1. gas-phase reaction Ta(NtBu)(OH)3 → Ta(NtBu)(OH)2 + OH: PBE0-D3(BJ) Ta-O bond distance to the departing ligand in the reactant complex 1.909 Å, total Mayer-Wiberg bond order to the leaving ligand 0.93, relaxed force constant of the breaking bond 381 N/m, Bader fragment charge of the leaving ligand before dissociation -0.63 e, De to unrelaxed fragments 543 kJ/mol